DFT results

crystal, case, theory, remark, result
one N atom replacing one O atom in amorphous In-Ga oxide (In:Ga atomic ratio 1:5), "mean over 4 sites with 3 Ga around the defect's anion, Fermi level at the conduction band minimum, against ½N2 and ½O2", HSE06, "a learned potential made the glass; not checked against measurements, and a related check on crystals missed", "E_form, charge state -1 3.68 eV"
O interstitial close to the Si(111)/SiO₂ interface, "interface 1, 0.6 Å into the Si, coordinated by 2 Si in charge state 0 and 2 Si in charge state -2, Fermi level at the valence-band maximum of Si, relative to the O₂ molecule", r2SCAN, one site in one model; its rebonding leaves an atom further out short of a bond; not checked against measurements, E_form(q = -1) -0.72 eV
In_P near the Al₂O₃/InP(001) interface with In termination of the InP, "4.7 Å into the InP from interface 2, the lower cation-terminated (001) face of InP against Al2O3, at a site bonded to 4 In, Fermi level at the VBM of InP, against tetragonal In and black P", r2SCAN, one site in one model; includes a wider rearrangement of the stack; not converged with the cell's size; not checked against measurements, E_form(q = +4) 1.87 eV; E_form(q = +3) 1.90 eV
Ni(dmap) adsorbed on Al-terminated NiAl(100), dmap: 1-dimethylamino-2-propoxide, RPBE//rev-vdW-DF2, the same calculation in rev-vdW-DF2 missed its lab check, "formation energy referenced to solid Ni and gas-phase CH₄, H₂O, NH₃ and H₂ 3.73 eV"
O_i near the a-Al₂O₃/a-InGaZnO₄ interface, "3.0 Å into the amorphous InGaZnO4 from interface 2, bonded to 1 In + 1 O + 1 Zn at charge 0, bonded to 1 Al + 2 In + 1 Zn at charge -2, Fermi level at the VBM of amorphous InGaZnO4, against O2 molecules", HISS, one site in one model; not checked against measurements, E_form(q = 0) 0.86 eV
Cl interstitial in amorphous Ga₂O₃, "at a site where it rests at charge -1 as a chloride ion, with Cl bonded to Ga at 2.33 Å, Fermi level at the conduction band minimum, against ½Cl2", r2SCAN, a learned potential made the glass; not checked against measurements; one site in one model; includes a lasting rearrangement of the glass, "E_form, charge state -1 -1.82 eV"
O interstitial in an amorphous In-Ga mixed oxide (In:Ga = 2:1 by moles of metal), "site hosting a peroxo group at defect charge 0, one O neighboring Ga at 2.07 Å and In at 2.31 and 2.55 Å, its partner In at 2.14 and 2.19 Å, Fermi level at the bottom of the conduction band, with respect to 1/2 O₂", HISS, "a learned potential made the glass; not checked against measurements, and a related check on crystals missed; one site in one model", "E_form, charge state -2 -1.68 eV"
Ga vacancy near the Al₂SiO₅/GaN(0001) interface, "6.1 Å inside GaN from interface 1 (GaN Ga face (0001) against Al₂SiO₅), bonded to 4 N, EF at the top of the GaN valence band, μ_Ga = μ(α-Ga)", r2SCAN, one site in one model; not checked against measurements, E_form(q = 0) 7.45 eV; E_form(q = -1) 8.30 eV; E_form(q = -2) 9.56 eV; E_form(q = -3) 11.24 eV
N-precovered Ir(111) (5.8 N per nm²) with adsorbed CN, 1.03 nm² surface supercell, optB88-vdW//rev-vdW-DF2, the same calculation in rev-vdW-DF2 missed its lab check on clean surfaces, "formation energy relative to CH₄(g), NH₃(g) and H₂(g) 2.61 eV; ΔE_ads relative to the clean surface (positive = weaker adsorption) 0.26 eV"
Al(CH3)2 adsorbed on Al-terminated γ-TiAl(110) precovered with 7.3 I per nm², 1.37 nm² cell, r²SCAN+rVV10//rev-vdW-DF2, the same calculation in rev-vdW-DF2 missed its lab check on clean surfaces; the surface itself rearranges; the layer rearranges into a lower form than its reference; an adsorbed state may be short-lived; the layer has a lower arrangement that the search missed; the search may have missed a lower arrangement of the layer; may include a further rebuilding of the surface; the slab's lower magnetic state isn't used, formation energy w.r.t. Al(s) + CH₄(g) + H₂(g) 0.90 eV
single F-for-O substitution in an amorphous oxide with cation composition In:Ga:Zn = 2:1:1, "O site, host distances d(O–Ga) = 1.86, 1.88 Å, d(O–Zn) = 2.10 Å, d(O–In) = 2.14 Å, EF = E_CBM, μ = ½E(F₂) and ½E(O₂)", DD-PBE0, a learned potential made the glass; not checked against measurements; one site in one model; includes a lasting rearrangement of the glass, "E_form, charge state +1 0.08 eV"
SiH2CH3 adsorbed on Si-terminated PtSi(011) (axes b < a < c) precovered with 3.8 CH3 per nm², 1.58 nm² surface supercell, rev-vdW-DF2, this method missed its lab check on clean surfaces, "formation energy relative to CH₄(g), SiH₄(g) and H₂(g) -0.72 eV; ΔE_ads relative to the clean surface (positive = weaker adsorption) 0.05 eV"
cyclo[CH(SiI)CHCHCHCH] adsorbed on Mo/Si-terminated tetragonal MoSi₂(110), -, optB88-vdW//rev-vdW-DF2, "the same calculation in rev-vdW-DF2 missed its lab check; some starts fell apart, so it may be short-lived", "formation energy referenced to gas-phase HI, SiH₄, CH₄ and H₂ 2.77 eV"
interstitial H near the interface of nitrided SiO2 on the polar faces of 4H-SiC, "0.2 Å into the amorphous SiO2 from interface 2, the C face, (000-1), of 4H-SiC against nitrided SiO2, bonded to 1 N at charge +1, bonded to 1 C at charge -1, Fermi level at the VBM of 4H-SiC, against H2 molecules", r2SCAN, one site in one model; not checked against measurements, E_form(q = +1) -1.16 eV
CHOH adsorbed on Ru(10-15) precovered with 1.2 dmbd per nm², "1.69 nm² cell, dmbd: 2,3-dimethylbutadiene", rev-vdW-DF2, this method missed its lab check on clean surfaces, "formation energy relative to CH₄(g), H₂O(g) and H₂(g) 0.74 eV"
single Cl-for-O substitution in an amorphous oxide with cation composition In:Ga:Zn = 1:4:1, "site mean, EF set to the CBM, μ values = ½E(Cl₂) and ½E(O₂)", DD-PBE0, "a learned potential made the glass; not checked against measurements; some of its traps are shallow in r2SCAN, and may ionise in a larger cell", "E_form, charge state -1 2.90 eV"